DFT results

Formula & System & Functional & Mean Ru-C bond length [Å] & Shortest intermolecular C-H contact [Å] & Shortest intermolecular H-H contact [Å] & Shortest intermolecular C-C contact [Å] \\
\hline
solid Ru(C11H18)(cod) (C11H18 has SMILES C=C(CC(C)=C([CH2-])C)[C-](C)C) & molecular crystal, space group P21/c, 4 formula units per primitive cell & rev-vdW-DF2 & 2.244 & 2.64 & 2.10 & 3.30 \\